Computed values

Calculations on NbPt₃Si (P4/mbm, no. 127) with r²SCAN yield a net magnetization of 0.00 μ_B/atom. Calculations on Y₂Mn₃S₃Cl₆ (R3̄c, no. 167) with r²SCAN (remark: the magnetic order is undecided) yield a net magnetization of 0.00 μ_B/atom. Calculations on InGa3Sb4 (I-43m) with r2SCAN+rVV10 yield a net magnetization of 0.00 μ_B/atom. With r2SCAN+rVV10, we obtain for CsLaSn₄S₁₀ (P1̄, no. 2) a net magnetization of 0.00 μ_B/atom. Calculations on Ga8C (C2) with r²SCAN yield a net magnetization of 0.00 μ_B/atom. Calculations on BeGe₂P₂ (P4̄m2, no. 115) with r2SCAN+rVV10 yield a net magnetization of 0.00 μ_B/atom. With revTPSS, we obtain for Zr2Ni6Al5 (Pm-3) a net magnetization of 0.00 μ_B/atom. Calculations on C14 Laves phase NbFe2 (P63/mmc) with r²SCAN yield a net magnetization of 1.48 μ_B/atom. With r²SCAN, we obtain for YCr (P6/mmm) a net magnetization of 0.00 μ_B/atom. With r²SCAN, we obtain for V₆Si₂AsSe₆ (P1, no. 1) a net magnetization of 0.15 μ_B/atom. Calculations on Mg₂Al₄Se₇S (R3m, no. 160) with r²SCAN yield a net magnetization of 0.00 μ_B/atom. With r2SCAN+rVV10, we obtain for Sb4As2Te3 (Cm) a net magnetization of 0.00 μ_B/atom.